DFT (PBEsol) run on a-SiO2 (4.1 OH/nm²), band of the O-H stretch of hydrogen-bonded OH bonded to Si (the higher in wavenumber of 2 such; one mode per cell) at the reacting site before the step O-H* + SiMe3(OEt) → O-SiMe2(OEt)* + CH4, A_cell = 1.5 nm² (remark: such values missed their lab check in r2SCAN+rVV10; one small patch, and a learned potential made the glass) finished: harmonic frequency ω = 3364 cm^-1
DFT (PBEsol) run on Si(100)-(2×1):H with one H bonded to each Si of every dimer, band of the antisymmetric Hf-N stretch of N bonded to two C and Hf (mixed with the rock of CH3 bonded to C; skeletal bend at N bonded to two C and Hf; one mode per cell) at the reacting site after the step Si-H* + Hf(NEt2)4 → Si-Hf(NEt2)3* + HNEt2, A_cell = 1.2 nm² (remark: the product may have lower forms) finished: harmonic frequency ω = 426 cm^-1